DFT results

With r²SCAN + spin-orbit coupling, we obtain for pyrite-type CdO2 a n_i at 900 K of 5.1e+15 per cm³.
With r²SCAN + spin-orbit coupling, we obtain for Ag5AuF6 (C2/m) (remark: The undoped crystal's own electrons and holes change the coefficient by 10 μV/K or more up to 10¹⁸ per cm³ at 600 K and up to 10²⁰ at 900 K, and the second set's often at heavier doping and lower temperature too. Those values, of which some even have their sign reversed, hang on the gap, and on giving electrons and holes the same relaxation time. r2SCAN usually makes a gap too narrow. HSE06 gives these bands a gap of 1.76 eV) a n_i at 600 K of 3.4e+17 per cm³ and a n_i at 900 K of 6.2e+18 per cm³.
Calculations on K2NaGaAs2 (Ibam) with r²SCAN + spin-orbit coupling yield a n_i at 900 K of 2.9e+16 per cm³.
Calculations on CaCuScSeS2 (Cmcm) with r²SCAN + spin-orbit coupling (remark: The undoped crystal's own electrons and holes change the coefficient by 10 μV/K or more up to 10¹⁸ per cm³ at 900 K, and the second set's often at heavier doping and lower temperature too. Those values hang on the gap, and on giving electrons and holes the same relaxation time. r2SCAN usually makes a gap too narrow. HSE06 gives these bands a gap of 1.64 eV) yield a n_i at 600 K of 7.4e+15 per cm³ and a n_i at 900 K of 3.8e+17 per cm³.
With HSE06 + spin-orbit coupling, we obtain for Rb2SnAs2 (Ibam) a n_i at 900 K of 5.7e+15 per cm³.
With HSE06 + spin-orbit coupling, we obtain for Ge4As2Te7 (R-3m) a n_i at 300 K of 1.2e+17 per cm³, a n_i at 600 K of 3.4e+18 per cm³ and a n_i at 900 K of 1.7e+19 per cm³.
With r²SCAN + spin-orbit coupling, we obtain for pyrite-type NiAs2 (remark: The undoped crystal's own electrons and holes change the coefficient by 10 μV/K or more up to 10²¹ per cm³ at 300 K, up to 10²¹ at 600 K and up to 10²¹ at 900 K, and the second set's often at heavier doping and lower temperature too. Those values hang on the overlap, and on giving electrons and holes the same relaxation time. r2SCAN can close a real gap. HSE06 gives these bands no gap) a n_i at 300 K of 7e+20 per cm³, a n_i at 600 K of 8.1e+20 per cm³ and a n_i at 900 K of 9.7e+20 per cm³.
Calculations on Cu2BeSnTe4 (I-4) with r²SCAN + spin-orbit coupling (remark: The undoped crystal's own electrons and holes change the coefficient by 10 μV/K or more up to 10¹⁸ per cm³ at 300 K, up to 10¹⁹ at 600 K and up to 10²⁰ at 900 K, and the second set's often at heavier doping and lower temperature too. Those values, of which some even have their sign reversed, hang on the gap, and on giving electrons and holes the same relaxation time. r2SCAN usually makes a gap too narrow. HSE06 gives these bands a gap of 0.57 eV) yield a n_i at 300 K of 8e+17 per cm³, a n_i at 600 K of 8.8e+18 per cm³ and a n_i at 900 K of 2.9e+19 per cm³.
With HSE06 + spin-orbit coupling, we obtain for CuPtGaO4 (Imma) a n_i at 900 K of 4.5e+16 per cm³.
With HSE06 + spin-orbit coupling, we obtain for Ca4BiNTe (Cmcm) a n_i at 600 K of 3.1e+15 per cm³ and a n_i at 900 K of 1.1e+17 per cm³.
Calculations on Ba5Cd2Sb4O2 (C2/m) with HSE06 + spin-orbit coupling yield a n_i at 300 K of 9.7e+15 per cm³, a n_i at 600 K of 1.2e+18 per cm³ and a n_i at 900 K of 7.9e+18 per cm³.
Calculations on Rb2SiAs2 (Ibam) with r²SCAN + spin-orbit coupling yield a n_i at 900 K of 4.7e+16 per cm³.
Calculations on Mg2ZnP2 (P3m1) with HSE06 + spin-orbit coupling yield a n_i at 900 K of 3.5e+15 per cm³.
With HSE06 + spin-orbit coupling, we obtain for YSb3S6 (P21/m) a n_i at 900 K of 1.2e+16 per cm³.
With HSE06 + spin-orbit coupling, we obtain for In4AsP3 (Amm2) a n_i at 600 K of 3e+14 per cm³ and a n_i at 900 K of 2e+16 per cm³.
Calculations on ScSe2 (C2/m) with HSE06 + spin-orbit coupling yield a n_i at 900 K of 1.9e+15 per cm³.